rSCAN run on Si6CGe5 (space group Pmm2), B substituting for Si (site 2 of 4), 1 in 12 finished: theoretical energy gap between occupied and unoccupied states = 0.000 eV
DFT (PBEsol) run on tetragonal ordered AlP0.75As0.25 (space group P-4m2, #115), neutral vacancy on the P sublattice (site 2 of 2), biaxial ε_∥ = +1.5% on (001), 32 atoms/cell finished: theoretical energy gap between occupied and unoccupied states = 0.000 eV